DFT results

At the r2SCAN+rVV10 level, the etch step (*N)SnF3 + H2O(g) → *NH + SnF3(OH)(g) (H2O breaking the last Sn-N back bond; once the site has reacted with 2 HF; Sn in place of the reacting Si atom; the site also has a dative bond to *NH; the site also has a dative bond to *NH2) on β-Si$_3$N$_4$(0001) with 6.0 × 10¹⁴ NH$_2$/cm² and 6.0 × 10¹⁴ NH/cm² (computational cell spanning 1.50 nm² in the surface plane) shows a ZPE(TS) − ZPE(adsorbed reactant) of -0.11 eV, a zero-point energy difference, transition state minus isolated reactants of -0.02 eV, a change in zero-point energy upon adsorption, before reaction of 0.09 eV and a vibrational zero-point energy of the separated products relative to that of the separated reactants of 0.01 eV.

At the r2SCAN with a full core hole level, an O atom (neighbours Ga at 1.93 Å (which has 4 O), In at 2.16 Å (5 O), In at 2.17 Å (6 O), In at 2.34 Å (6 O); 2.5 Å from the defect) at an O vacancy (charge 0; the missing O was bonded to 3 In and 1 Ga; nearest metals In at 1.8 Å, In at 2.0 Å, In at 2.2 Å, Ga at 2.4 Å and Ga at 3.3 Å) in amorphous InGaZnO4 (remark: such values missed their lab check; a learned potential made the glass) shows a shift in the O K-edge absorption threshold with respect to the same atom without the defect of -0.41 eV and an E$_{centroid}$(with defect) − E$_{centroid}$(without defect) for the same atom's O K-edge absorption of -0.16 eV.